Simulation summary

Calculations on the ligand transfer F* + AlCl3 → Cl* + AlFCl2, which hands Cl to a top Si atom (originally bonded to 3 O and 1 F) on α-cristobalite SiO2(101) with 4.9 F per nm² (1.63 nm² cell) with ωB97M-V//r2SCAN+rVV10 with a CCSD(T) cluster correction (remark: not checked against measurements) yield an adsorption energy before reaction (negative if bound) of -0.67 eV, a reaction energy (from the separated reactants to the separated products) of 0.30 eV, a reaction energy (from the separated reactants to the adsorbed products, before desorption) of -0.48 eV and a desorption energy of the gaseous product of 0.77 eV.
With RPBE//r2SCAN+rVV10, we obtain for the etch step (*Ge)2(*SiH)SiH + HCl(g) → (*Ge)(*SiH)SiHCl + *GeH (HCl breaking the Si-Ge back bond; Ge in place of two of the site's Si neighbours) on (2×1)-reconstructed Si(100) carrying one H on every dimer atom (1.18 nm² supercell) (remark: not checked against measurements) an adsorption energy before reaction (negative if bound) of 0.14 eV and a reaction energy (from the separated reactants to the product) of 0.31 eV.